First-principles data

interstitial O in amorphous InGaZnO4 of low density (4.75 g/cm³), at a site where it rests at charge 0 as a peroxide ion, with O bonded to Ga at 1.90 Å, In at 2.28 Å, and O bonded to Zn at 2.15 Å, In at 2.25 Å, In at 2.26 Å, Fermi level at the conduction band minimum, against ½O2 by HSE06 (remark: a learned potential made the glass; not checked against measurements, and a related check on crystals missed; one site in one model) -> defect formation energy, q = 0 0.88 eV
Ru(10-11) slab with adsorbed cyclo[C(C(C)(CH2))CHCC(C)CHCH] by optB88-vdW//rev-vdW-DF2 (remark: the same calculation in rev-vdW-DF2 missed its lab check) -> formation energy (reference species: CH4(g), H2(g)) 9.61 eV
vacant Mo site on the (321) facet of bcc Mo, ideal cut by PBEsol (remark: not checked against measurements) -> ΔEf (bulk reference) 0.56 eV